At the PBE0-D3(BJ) level, the gas-phase reaction ScCp2Cl → ScCp2 + Cl (remark: not checked against measurements) shows a bond strength as the dissociation enthalpy at T = 298 K of 480.7 kJ/mol and a ΔrS(298 K, 1 bar) of 143 J/(mol K).
According to r2SCAN-D4//PBE0-D3(BJ), the gas-phase reaction W(NtBu)2F2 → W(NtBu)2F + F has a bond strength as the dissociation enthalpy at T = 298 K of 577.1 kJ/mol.
According to PBE0-D3(BJ), the gas-phase reaction SiF2(OH)2 → SiF2(OH) + OH (remark: not checked against measurements) has a bond strength as the dissociation enthalpy at T = 298 K of 553.6 kJ/mol and a ΔrS(298 K, 1 bar) of 160 J/(mol K).
At the ωB97M-V//PBE0-D3(BJ) level, the gas-phase reaction NbF4(OMe) → NbF4 + OMe (remark: not checked against measurements) shows a bond strength as the dissociation enthalpy at T = 298 K of 365.8 kJ/mol, a ΔrG (298 K, 1 bar) of 314 kJ/mol, a ΔrG (500 K, 1 bar) of 276 kJ/mol and a ΔrG (700 K, 1 bar) of 238 kJ/mol.
At the ωB97M-V//PBE0-D3(BJ) in PySCF level, the gas-phase reaction Mg(OMe)2 → Mg(OMe) + OMe (remark: not checked against measurements) shows a bond strength as the dissociation enthalpy at T = 298 K of 390.9 kJ/mol.
According to ωB97M(2)//PBE0-D3(BJ), the gas-phase reaction In(OEt)3 → In(OEt)2 + OEt (remark: not checked against measurements) has a bond strength as the dissociation enthalpy at T = 298 K of 296.2 kJ/mol.
According to ωB97M(2)//PBE0-D3(BJ), the gas-phase reaction AlCl2(iPr-amd) → AlCl2 + iPr-amd (iPr-amd: N,N'-diisopropylacetamidinato) (remark: not checked against measurements) has a bond strength as the dissociation enthalpy at T = 298 K of 532.1 kJ/mol.
At the r2SCAN-D4//PBE0-D3(BJ) level, the gas-phase reaction Ru(guan)3 → Ru(guan)2 + guan (guan: N,N'-diisopropyl-2-dimethylamidoguanidinato) (remark: not checked against measurements) shows a bond strength as the dissociation enthalpy at T = 298 K of 248.2 kJ/mol.
At the r2SCAN-D4//PBE0-D3(BJ) level, the gas-phase reaction SnCl4(NHMe2) → SnCl4 + HNMe2 (remark: not checked against measurements) shows a bond strength as the dissociation enthalpy at T = 298 K of 83.3 kJ/mol.
At the ωB97M(2)//PBE0-D3(BJ) level, the gas-phase reaction ZrCl(OH)3 → ZrCl(OH)2 + OH (remark: not checked against measurements) shows a bond strength as the dissociation enthalpy at T = 298 K of 521.4 kJ/mol.
According to ωB97M(2)//PBE0-D3(BJ), the gas-phase reaction AlMe2(nPr) → AlMe2 + nPr (remark: not checked against measurements) has a bond strength as the dissociation enthalpy at T = 298 K of 331.7 kJ/mol.
According to r2SCAN-D4//PBE0-D3(BJ), the gas-phase reaction HfCp2(NEtMe)2 → HfCp2(NEtMe) + NEtMe (remark: not checked against measurements) has a bond strength as the dissociation enthalpy at T = 298 K of 288.4 kJ/mol.